Within r2SCAN, Ta4MoC4 [P4/nmm] is found to have a ρ of 13.71 g cm⁻³, an E_coh per atom of 8.17 eV/atom and a Fermi-level density of states of 0.437 per eV per atom.

orthorhombic SbSeI [Pnma] was studied in r2SCAN+rVV10, where its ρ equals 5.67 g cm⁻³, its decomposition energy (negative if stable) equals -42 meV per atom and its E_coh per atom equals 2.68 eV/atom. In the lab, it shows a density of 5.88 g/cm³ (298 K, X-ray).